Computed values

r2SCAN meta-GGA run on Fe6Co5Ni (Cmmm), (010) surface, 17.8 Å film finished: magnetization M = 2.33 μB/atom
DFT (PBEsol) run on In₃GaAl₂N₆ (No. 156), neutral Ga-on-Al antisite defect (site 1 of 2), pure-element reservoirs, 36-atom supercell finished: E_f = 1.63 eV
r2SCAN+D3(BJ) run on LiF₂H (No. 166), neutral H vacancy, biaxially strained by -2% in the (0001) plane (ordered-cell indices), supercell of 32 atoms finished: total spin magnetic moment of the cell = 1 μB, maximum local spin moment = 0.382 μB
DFT (PBE) run on silicon(IV) selenide (1 1 0) (No. 122), 8.0 Å thick layer finished: specific surface energy = 0.45 J/m²
vdW-DF-cx run on SnSiO₄ (No. 65), Sn-site Bi, in-plane biaxial strain of +1%, (001)-oriented ({001} in the tetragonal setting), 1 of 4 sites doped (remark: doubtful) finished: total spin magnetic moment of the cell = 0.236 μB, maximum local spin moment = 0.048 μB
DFT (PBEsol) run on LaFe2P2 (I4/mmm) finished: formation energy per atom = -1.09 eV/atom
HSE06@PBE run on AlInGa₆P₂As₆ (No. 8) finished: calculated electronic band gap = 1.49 eV
LAK run on chromium trifluoride (No. 167), Cr-site Zn, site fraction 1/8 finished: total spin magnetic moment of the cell = 20 μB, maximum local spin moment = 2.846 μB
RPBE run on CrIr₃Si₄ (No. 146) finished: density of states within about 0.4 eV of the Fermi energy = 0.552 states/eV per atom, DOS spin polarization near EF = 6.79 %, maximum local spin moment = 0.576 μB
r2SCAN meta-GGA run on MoN (P3m1), neutral N interstitial, 36-atom cell finished: density of states within about 0.4 eV of the Fermi energy = 0.488 states/eV per atom
DFT (PBE) run on Zr₃Ru₃VSi₂ (101̄0) (No. 189), 17.2 Å thick layer finished: mean nearest-neighbor separation = 2.595 Å, distance between the top and bottom atomic planes of the slab = 16.13 Å, minimum distance between any two atoms = 2.483 Å
SCAN run on 3C-aluminium nitride (1 1 0), 7.8 Å thick layer finished: IP = 5.71 eV [experimental value: AlN (P63mc): ionisation energy 9.5 eV (air-exposed epitaxial film, unchanged after sputter and anneal, synchrotron ARUPS)]
MACE-MPA-0+D3(BJ) (machine-learned potential) run on CdHgSeTe (112̄0) (No. 160), 4.6 Å thick layer finished: specific surface energy = 0.28 J/m²
PET-OMat-S (machine-learned potential) run on hcp hafnium metal (101̄0), 8.2 Å thick layer finished: specific surface energy = 1.95 J/m²
DFT-LDA run on magnesia, (001)-cut slab, thickness ~8 Å, Cu replacing the outermost Mg atoms finished: density of states within about 0.2 eV of the Fermi energy = 0.501 states/eV per atom
DFT (PBE) run on tantalum monocarbide (No. 194) finished: cell parameter a = 3.710 Å, lattice parameter c = 4.418 Å
MACE-MPA-0 (machine-learned potential) run on NbWSi₄ (0 1 0) (No. 11), 6.9 Å thick layer finished: specific surface energy = 1.84 J/m²
DFT (PBEsol) run on CoCuSn₂ (No. 164), neutral Cu-on-Co antisite defect, pure-element reservoirs, 36-atom supercell finished: E_f = -0.01 eV
DFT (PBE) run on GaAl₂N₃ (No. 156), neutral Al vacancy (site 2 of 4), 48-atom host supercell finished: mean outward displacement of first-shell atoms from the defect site = 0.217 Å, maximum change in position of a host atom = 0.219 Å
SevenNet-l3i5 (machine-learned potential) run on SiGe (No. 26), neutral Ge-on-Si antisite defect (next to 3 Ge and 1 Si), 24-atom host supercell, Ge-rich regime finished: E_f = -0.01 eV
MACE-MPA-0 (machine-learned potential) run on InSbSTe₂ (No. 160), Te-site As (6-fold site), site fraction 1/14 (remark: doubtful: it includes the strain energy of another functional's geometry) finished: substitutional energy = 0.99 eV
DFT (PBEsol) run on hafnium zirconate (No. 7), neutral Zr vacancy, 24-atom host supercell (remark: doubtful: the run may have ended in a false, metastable or unconverged electronic or spin state) finished: total spin magnetic moment of the cell = 0.001 μB, maximum local spin moment = 0.001 μB
MACE-MPA-0 (machine-learned potential) run on Li₄Sc₂BiSbS₈ (No. 2) finished: formation energy per atom = -1.23 eV/atom
DFT-LDA run on CuS (Cmcm), (001) surface, 5.3 Å film finished: density of states within about 0.2 eV of the Fermi energy = 0.962 states/eV per atom